- HfZrBi2S2 (Imm2): r2SCAN meta-GGA electronic DOS in a window of about ±0.2 eV centered on the Fermi energy 0.252 states/eV per atom
- AgInSe$_{2}$ (R$\bar{3}$m), (11$\bar{2}$0) in-plane biaxial strain of -1.5%: optB88-vdW electronic DOS in a window of about ±0.2 eV centered on the Fermi energy 0.333 states/eV per atom, mean Fermi speed 4.114 10⁵ m/s
- La4SnSe3 (I4/mmm), +1.6% uniaxial strain along [100], other dimensions held: HSE06 hybrid DFT electronic DOS in a window of about ±0.2 eV centered on the Fermi energy 0.350 states/eV per atom, ΔE vs. the undeformed cell 3.505 meV per atom, σ (uniaxial, tension positive) 2.267 GPa
- 2H-S$_{2}$Ta: HSEsol+SOC electronic DOS in a window of about ±0.2 eV centered on the Fermi energy 0.530 states/eV per atom
- Hf4RuAlC2 (P-6m2): HSE06 hybrid DFT electronic DOS in a window of about ±0.2 eV centered on the Fermi energy 0.424 states/eV per atom
- AlLa$_{2}$Rh$_{3}$ (R$\bar{3}$m): r2SCAN meta-GGA electronic DOS in a window of about ±0.2 eV centered on the Fermi energy 0.371 states/eV per atom, direction-averaged ω$_{p}$ 3.612 eV, in-plane Drude plasma frequency 3.442 eV, free-carrier plasma energy in the c direction 3.932 eV, product of resistivity and electron mean free path, averaged over directions 19.97 10⁻¹⁶ Ω m², ρλ figure of merit for basal-plane transport 21.33 10⁻¹⁶ Ω m²
- BaHfSb2 (R-3m): SCAN electronic DOS in a window of about ±0.2 eV centered on the Fermi energy 0.196 states/eV per atom, mean Fermi speed 5.757 10⁵ m/s
- LaPtGe2Si (I4mm), on the lattice of LaNiGe2Si: optB88-vdW electronic DOS in a window of about ±0.2 eV centered on the Fermi energy 0.277 states/eV per atom
- ordered Ge$_{0.5}$Sn$_{0.5}$STe (P3m1), in the unit cell of TiSnS$_{2}$Te$_{2}$: r2SCAN+D3(BJ) electronic DOS in a window of about ±0.2 eV centered on the Fermi energy 0.363 states/eV per atom
- Pb2Fe2OS2F2 (I4/mmm), at 4 GPa: AM05 electronic DOS in a window of about ±0.2 eV centered on the Fermi energy 0.504 states/eV per atom, spin polarization P close to the Fermi level -46.02 %, largest on-site spin moment 3.237 μ_B
- Sb2Al2N3P (P3m1): rMS-RPBEl electronic DOS in a window of about ±0.2 eV centered on the Fermi energy 0.343 states/eV per atom
- AlCW$_{2}$ (P6$_{3}$/mmc), -2.25% (10$\bar{1}$0) biaxial strain, out-of-plane dimension fixed: optB88-vdW electronic DOS in a window of about ±0.2 eV centered on the Fermi energy 0.603 states/eV per atom, ΔE vs. the undeformed cell 22.76 meV per atom, mean in-plane normal stress in the tension-positive convention -12.98 GPa
- Ba2Mg3Ga (R-3m): HSE06 hybrid DFT electronic DOS in a window of about ±0.2 eV centered on the Fermi energy 0.662 states/eV per atom
- orthorhombic B$_{2}$Ru, (100) in-plane biaxial strain of -1%: GGA-PBEsol electronic DOS in a window of about ±0.2 eV centered on the Fermi energy 0.227 states/eV per atom, ΔE vs. the undeformed cell 3.799 meV per atom, mean in-plane normal stress in the tension-positive convention -6.814 GPa
- AuIn2SnBi (P3m1): HSE06 hybrid DFT electronic DOS in a window of about ±0.2 eV centered on the Fermi energy 0.405 states/eV per atom
- Zr4NiCo (I422): mBEEF electronic DOS in a window of about ±0.2 eV centered on the Fermi energy 1.114 states/eV per atom